Compound  Space group  System  Theory  Remark  Result
Mn2Co4AlGe  R-3m  Mg substituting for Mn, 1 in 8  BEEF-vdW  doubtful: it includes the strain energy of another functional's geometry  ΔE_sub 0.74 eV
orthorhombic GaPd5Pt6  Immm  (001) slab, 17.5 Å thick film  mBEEF  doubtful: it includes the strain energy of another functional's geometry  surface energy γ 1.73 J/m²
trigonal PdCaSeO6  P312  -  GGA-PBEsol  without LO-TO splitting  highest-frequency Γ mode without LO–TO splitting 681 cm⁻¹
monoclinic ordered RbCuMnTe1.5S0.5  C2  -  DFT-LDA  not the ground state  magnetization M 1.00 μB per atom
tetragonal In6Co4Ca  I-42m  (001) slab, 4.8 Å thick film  HSE  -  calculated E_gap 0.00 eV
tetragonal SnMoTi  I4/mmm  (110) slab, 8.9 Å thick film  r2SCAN+D3(BJ)  -  DOS near E_F (about ±0.2 eV) 0.910 states/eV per atom
CuAgCdGeS2Se2  C2  -  mBJ  -  calculated E_gap 0.92 eV
orthorhombic W7FeB4  Imma  pair in the middle configuration  SevenNet-0 (machine-learned potential)  doubtful: the cell, or its vacuum, may be too small for this result  pair interaction energy E_int (negative values indicate attraction) 0.048 eV
monoclinic Mo3W4  C2/m  neutral vacant W site (site 1 of 2), 28-site supercell, μ_Mo at the Mo-rich limit  WC  doubtful: it includes the strain energy of another functional's geometry  formation energy E_f 3.62 eV
tetragonal AlPd2LaMg  P4/nmm  (100) slab, 12.8 Å thick film  r2SCAN+rVV10  -  DOS near E_F (about ±0.2 eV) 0.619 states/eV per atom
TiMo5Al2  R-3m  -  HSE  -  DOS near E_F (about ±0.4 eV) 0.868 states/eV per atom
rhombohedral strontium hafnate  R-3c  neutral Hf-on-Sr antisite defect, 40-atom supercell, referenced to the pure elements  HSE  doubtful: it includes the strain energy of another functional's geometry  formation energy E_f 4.74 eV